Calculated properties

| Compound | Symmetry | System | Method | Remark | ΔE_sub [eV] |
|---|---|---|---|---|---|
| Hf2O | Pnnm, no. 58 | point defect N_O, 1-in-8 replacement | r2SCAN+D3(BJ) | - | 1.52 |
| ordered SnPtS2.5Se1.5 | P3m1, no. 156 | point defect Ga_Pt (next to 6 S), 1-in-6 replacement | rev-vdW-DF2 | - | -0.31 |
| Y2IrRh | Fm-3m | Ag substituting for Ir, 1 in 8 | r2SCAN | - | 1.23 |
| Cd3HgSe2Te2 | Cmm2 | S substituting for Te, 1 in 8 | PBEsol | - | -0.40 |
| ZrCoSi | P4/nmm | As substituting for Si, 1 in 8 | SG4 | - | -0.18 |
| tetragonal lead(II) titanate | - | point defect Lu_Ti, 1-in-8 replacement | r2SCAN | - | 1.55 |
| ZrSnS3Se | C2/m, no. 12 | point defect Sb_Sn (next to 4 S and 2 Se), 1-in-4 replacement | HSE06 | doubtful: it includes the strain energy of another functional's geometry | 0.65 |
| Ni2AuIn2 | P3m1 | Pt substituting for Au (6-fold site), 1 in 6 | OFR2 | doubtful: it includes the strain energy of another functional's geometry | -0.13 |
| ordered HfS1.2Te0.8 | P3m1, no. 156 | point defect Se_S (site 2 of 6), 1-in-18 replacement | r2SCAN+D3(BJ) | - | 0.43 |
| In4Al3P4As3 | Cm, no. 8 | point defect S_P (site 3 of 4), 1-in-12 replacement | r2SCAN | doubtful | 0.39 |
| Ti2Nb4N3 | Cm | Hf substituting for Nb (site 3 of 3), 1 in 12 | HSE06 | doubtful: it includes the strain energy of another functional's geometry | -0.08 |
| TiCoAl | I4mm, no. 107 | point defect Zr_Ti, 1-in-9 replacement | HSE06 | doubtful: it includes the strain energy of another functional's geometry | 0.33 |
| Ti4GeN2 | Cmcm, no. 63 | point defect In_Ge, 1-in-6 replacement | HSE06 | - | 1.86 |
| Pd2In3 | P-3m1, no. 164 | point defect Cd_In (6-fold site), 1-in-18 replacement | HSE06 | - | 0.25 |
| HfTiN | P3m1 | O substituting for N, 1 in 9 | MACE-MPA-0 (machine-learned potential) | - | -1.57 |
| Heusler Co2MnGa | - | point defect Pd_Mn, 1-in-8 replacement | PBEsol | - | 0.75 |